Computed values

| formula | symmetry | system | theory | result |
|---|---|---|---|---|
| cubic Au$_{3}$Rh | #221 | - | DFT-HSE06 | calculated E$_{gap}$ 0.00 eV |
| trigonal Al$_{3}$P$_{2}$As | #156 | - | DFT-PBEsol | bulk modulus 82 GPa |
| SnGe6C | P3m1 | +1.5% uniaxial strain along [0001] | DFT-HSE06 | calculated E$_{gap}$ 0.00 eV |
| HfFeIrZn | F-43m | on the lattice of TiFeIrZn | DFT-r2SCAN | mean nearest-neighbour (NN) spacing 2.613 Å; ⟨d$_{NN}$⟩ (Hf site, 8-fold coordination) 2.613 Å |